Computed values

Q: What does r2SCAN give for the V_Si–B complex in CoSi₂ (space group Fm3̄m, cubic) (B next to 4 Co and 3 Si)?
A: The B LVM energy (lowest of 3 modes, fixed host) is 42 meV, the energy quantum of the second-highest of the three localised boron vibrations with the host held fixed is 42 meV and the highest vibrational mode energy ħω of B (host atoms fixed) is 75 meV.